Crystal & Symmetry & Case & Functional & Remark & Result \\
\hline
H-occupied O vacancy in amorphous In-Sb oxide with In:Sb = 5:1 & - & per-site values, averaged & HSE06 (relaxed in HSE06) + transition-state theory with r²SCAN prefactors & a learned potential made the glass; not checked against measurements; in r2SCAN it would probably ionise first at some sites & log10 of the lowest-barrier hop's rate per second (charge +1, H moves among the metals, at 100 °C) -9.1; log10 of the lowest-barrier hop's rate per second (charge +1, H moves among the metals, at 250 °C) -2.6; log10 of the lowest-barrier hop's rate per second (charge +1, H moves among the metals, at 400 °C) 1.0 \\
AuAl2 & Fm-3m & Mo on Al's site & r2SCAN & - & Bader charge of Mo 0.73 e; magnetic moment of Mo 0.86 μB; relaxation volume 2.4 Å³; shortest Mo-Au distance 2.63 Å; shortest Mo-Al distance 2.99 Å \\